{"formula": "Ba2Lu2O5", "sg": "Ima2", "case": "P substituting for O (site 1 of 3), 1 in 20", "xc": "hybrid DFT (HSE06)", "calculated max. energy gap near E_F [eV]": 2.027, "calculated electronic gap between occupied and empty levels [eV]": 2.027, "net spin magnetisation per cell [μB]": 1, "maximum local spin moment [μB]": 0.565}
{"formula": "Fr2CdTe2", "sg": "Ibam, no. 72", "case": "antimony substitutional on tellurium, 1 of 12 replaced", "xc": "DD-r2SCANH", "calculated max. energy gap near E_F [eV]": 1.767, "calculated electronic gap between occupied and empty levels [eV]": 1.767, "net spin magnetisation per cell [μB]": 1, "maximum local spin moment [μB]": 0.444}
{"formula": "GeO2", "sg": "I-4, no. 82", "case": "nitrogen substitutional on oxygen (site 2 of 2), 1 of 24 replaced", "xc": "HLE16", "net spin magnetisation per cell [μB]": 0.996, "maximum local spin moment [μB]": 0.754}
{"formula": "Ag2CrGaF8(010)", "sg": "Cmmm, no. 65", "case": "7.6-Å-thick slab", "xc": "DFT (r2SCAN)", "electron affinity (EA) [eV]": 4.39}
{"formula": "LuLi4Ag", "sg": "P6/mmm, no. 191", "xc": "AM05", "N(E) within ~0.4 eV of E_F [states/eV per atom]": 0.613}
{"formula": "RbK5As2(11-20)", "sg": "P3m1, no. 156", "case": "5.8-Å-thick slab", "xc": "DFT (r2SCAN)", "average nearest-neighbor distance [Å]": 3.320, "film thickness measured between the outermost atomic centers [Å]": 3.823, "shortest interatomic contact [Å]": 3.220}
{"formula": "Ba2Ag3In6(10-10)", "sg": "P-62m, no. 189", "case": "22.3-Å-thick slab", "xc": "hybrid DFT (HSE06)", "remark": "doubtful", "N(E) within ~0.2 eV of E_F [states/eV per atom]": 0.341}
{"formula": "gamma2-Mn5Al8", "sg": "R3m", "case": "Fe substituting for Mn (next to 6 Al and 6 Mn), 1 in 10", "xc": "DFT (r2SCAN)", "a-axis lattice constant [Å]": 12.77, "lattice parameter c [Å]": 7.845, "mean dopant–neighbour distance over the 12 closest atoms [Å]": 2.638, "atomic volume change ΔΩ/Ω_0 [%]": -0.364}
{"formula": "In3AlAs3Sb", "sg": "Pmm2, no. 25", "case": "neutral antimony vacancy defect, 32-atom simulation cell", "xc": "hybrid DFT (HSE06)", "calculated max. energy gap near E_F [eV]": 1.143, "calculated electronic gap between occupied and empty levels [eV]": 0.000}
{"formula": "Zr3S4Se2", "sg": "P-3m1, no. 164", "case": "neutral sulfur vacancy defect (site 1 of 2), 36-atom supercell, elemental reference states", "xc": "rVV10", "energy of formation [eV]": 3.97}
{"formula": "CaV3O8", "sg": "C2/m", "case": "(110) surface, 9.3 Å film", "xc": "hybrid DFT (HSE06)", "maximum local spin moment [μB]": 0.668}
{"formula": "Pb4CdTe5", "sg": "C2/m, no. 12", "xc": "r2SCAN+SOC", "remark": "doubtful: the gap is so narrow that the bands may be inverted", "electron effective mass [mₑ]": 0.07}